Simulation summary

FeZrTe (F-43m), temperature: 600, bands: hse06, doping: 21 | Boltzmann transport at a constant relaxation time (r²SCAN's bands fitted to HSE06's, with spin-orbit coupling) | n-type Seebeck coefficient S (CRTA, n = 10²¹ cm⁻³, T = 600 K): -204 μV/K | inertial (conductivity) effective mass at 10²¹ electrons/cm³ and 600 K: 1.30 m_e | N_v*K* (n-type, n = 10²¹ cm⁻³, T = 600 K): 7.5 | power factor S²σ at optimal electron doping at 600 K for a relaxation time of 10 fs: 90.6 μW/(cm K²) | maximum n-type power factor along the best axis at 600 K (τ = 10 fs): 90.6 μW/(cm K²) | ratio of the maximum n-type power factor along the best axis to the worst-axis power factor at the same carrier concentration and 600 K: 1.0